First-principles data

When the (101) face of Ta3W2Ru (P4/mmm) (12.1-Å-thick slab) is calculated with HISS+SOC, the density of states within about 0.2 eV of the Fermi energy is 0.424 states/eV per atom.
When Ba7BiSb2O2 (I4/mmm) is calculated with DFT-PBEsol, the density of states within about 0.4 eV of the Fermi energy is 0.483 states/eV per atom.
We ran OFR2 on Ba3Ta2CrO9 (P-3m1) (remark: doubtful: it includes the strain energy of another functional's geometry) and found that its formation energy is -2.98 eV atom⁻¹.
We ran DFT-HSE06 on FePt2Mn (Cmmm) and found that its total magnetic moment per atom is 2.11 μB per atom.
We ran DFT-HSE06 on the (110) face of LaPt (Fm-3m) (4.2-Å-thick slab) and found that its calculated bandgap energy is 0.00 eV. Experiment gives bulk LaPt (Cmcm) a band gap of 0 eV (a metal, no gap).
We ran DFT-PBEsol on YRhPdIn (F-43m) and found that its density of states within about 0.2 eV of the Fermi energy is 0.675 states/eV per atom and its mean Fermi speed is 4.797 10⁵ m/s.
When TaGaOCl4 (C2) is calculated with rVV10, the reciprocal of the direction-averaged inverse hole effective mass is 0.782 m₀, the arithmetic mean of the Voigt and Reuss shear moduli is 15.27 GPa, the Young's modulus E in the Hill approximation is 38.32 GPa and the ν_VRH is 0.255.
We ran DFT-r2SCAN on a (100) thin film of VTaC2 (approximately 13 Å thick) and found that its electron work function is 3.85 eV.
When Mg2Au4AgZn (P4/mmm) is calculated with r²SCAN+SOC, the density of states within about 0.4 eV of the Fermi energy is 0.266 states/eV per atom.
When the (100) surface of RhAs (Pnma) (8.4 Å film) is calculated with DFT-r2SCAN, the density of states within about 0.2 eV of the Fermi energy is 0.606 states/eV per atom.
When GdNiAl (P-62m) is calculated with DFT-PBEsol, the total magnetic moment per atom is 2.37 μB per atom.
When the (010) face of MnPdTe4 (C2/m) (6.0-Å-thick slab) is calculated with DFT-PBEsol, the surface energy γ is 0.68 J m⁻².
When BaSeP2O8 (C2/m) is calculated with optB88-vdW (remark: doubtful), the reciprocal of the direction-averaged inverse hole effective mass is 2.666 m₀.
We ran DFT-HSE06 on LaAlGeO5 (C2/c) and found that its calculated widest DOS gap near the Fermi level E_F is 5.488 eV and its calculated energy separation between the highest filled and lowest empty states is 5.488 eV.
When a neutral missing C atom (V_C) in a sheet of Ti2CF2 (45-atom simulation cell) is calculated with DFT-r2SCAN, the separation of the outermost nuclei along the surface normal is 4.780 Å, the average outward displacement of the defect's nearest neighbors is 0.025 Å and the max. displacement of host atoms is 0.044 Å.
When a neutral He interstitial in Ca4PAsBr2 (P2/m) (32-atom cell, from the pure elements) is calculated with DFT-HSE06 (remark: doubtful: it includes the strain energy of another functional's geometry), the defect formation energy is 0.64 eV.
We ran DFT-r2SCAN on the (100) face of VPd (Pnma) (9.2-Å-thick slab) and found that its density of states within about 0.2 eV of the Fermi energy is 0.791 states/eV per atom, its near-E_F spin polarization is 37.90 % and its largest single-site spin moment (m_max) is 2.361 μB.
We ran DFT-HSE06 on a (110) thin film of Mn4FePtNi4 (roughly 9 angstroms thick, using the ordered phase's crystallographic axes, outermost manganese atoms replaced by palladium) and found that its density of states within about 0.2 eV of the Fermi energy is 0.197 states/eV per atom and its largest single-site spin moment (m_max) is 4.170 μB.
When Li on the Mg site (Li_Mg) (site 1 of 2) in ordered Ba2.5Sr0.5Mg2 (P4/mmm) (substituted fraction x = 1/16) is calculated with DFT-r2SCAN, the length of lattice vector a is 4.396 Å, the unit-cell edge length c is 23.91 Å, the mean dopant–neighbour distance over the 8 closest atoms is 3.832 Å and the lattice volume change on a per-atom basis is 0.286 %.
When ZrSnPtSe5S (Cm) is calculated with MACE-MPA-0 (machine-learned potential) (remark: doubtful: it includes the strain energy of another functional's geometry), the ΔE_mix vs. Cm ZrSnPtS6 and Cm ZrSnPtSe6 is 5.168 meV per atom.
When LaPd2Ga (R-3m) is calculated with OFR2 (remark: doubtful: it includes the strain energy of another functional's geometry), the formation energy is -0.83 eV atom⁻¹.
When PtAl4Ga (P4/mmm) is calculated with MACE-MPA-0 (machine-learned potential), the atomic volume is 17.9 Å³/atom.
When K2NaInI4 (P2/m) is calculated with DFT-r2SCAN, the formation energy is -1.45 eV atom⁻¹.
We ran PET-OMat-S (machine-learned potential) on the (010) face of PdAuBi4 (P21/c) (3.4-Å-thick slab) and found that its surface energy γ is 0.42 J m⁻².